Simulation summary

Within r2SCAN+U, Ni4RhTaO8 in Immm is found to have an E_f of -1.56 eV/atom.
Within r2SCAN+rVV10, Y2Sc3P3 in C2/m is found to have an E_f of -1.25 eV/atom.
ZrTiVO6 in Pca21 was studied in DFT (r2SCAN), where its E_f equals -3.22 eV/atom.
CaSi2Sb in P4/nmm was studied in DFT (r2SCAN), where its E_f equals -0.26 eV/atom.
Within DFT (r2SCAN), CdSc2S4 in Cmcm is found to have an E_f of -1.73 eV/atom.
BiGa2O5 in P21/c was studied in r2SCAN+rVV10, where its E_f equals -1.74 eV/atom.
Mn2CuBe7Al2 in R-3m was studied in DFT (r2SCAN), where its E_f equals -0.18 eV/atom.
YC3N5 in Pbca was studied in r2SCAN+rVV10, where its E_f equals -0.60 eV/atom.
Within DFT (r2SCAN), CaRu2O6 in P-31m is found to have an E_f of -1.66 eV/atom.
NaBe2Ni7ScAl12O36 in P-6 was studied in DFT (r2SCAN), where its E_f equals -2.37 eV/atom.
Within r2SCAN+rVV10, AlTiSe3 in Cmc21 is found to have an E_f of -1.15 eV/atom.
Within DFT (r2SCAN), Ti4MnGa3 in P4/mmm is found to have an E_f of -0.42 eV/atom.
Tl3In2O5(OH)5 in Pmn21 was studied in r2SCAN+rVV10, where its E_f equals -1.21 eV/atom.
ZrMoMn in Imma was studied in DFT (r2SCAN), where its E_f equals -0.11 eV/atom.
Within DFT (r2SCAN), Zn2In2NbN5 in R-3m is found to have an E_f of -0.16 eV/atom.
Within DFT (r2SCAN), Ti7B3 in P21/m is found to have an E_f of -0.52 eV/atom.
Within DFT (r2SCAN), TlBiO4 in Pmc21 is found to have an E_f of -0.76 eV/atom.
ordered CoGa0.5Al0.5 in P-6m2 was studied in DFT (r2SCAN), where its E_f equals -0.16 eV/atom.
Within DFT (r2SCAN), PbW2O6 in P4/mmm (no spin) is found to have an E_f of -2.05 eV/atom.
Li4Ti5Sb2Te5 in R-3m was studied in DFT (r2SCAN), where its E_f equals -0.80 eV/atom.
Ba2HfReN5 in Cmcm was studied in DFT (r2SCAN), where its E_f equals -1.13 eV/atom.
Within r2SCAN+rVV10, Pt3P7 in P21/c is found to have an E_f of -0.69 eV/atom.
Ge2SiS6 in P42/m was studied in r2SCAN+rVV10, where its E_f equals -0.49 eV/atom.
BaSiBi2 in P-1 was studied in DFT (r2SCAN), where its E_f equals -0.54 eV/atom.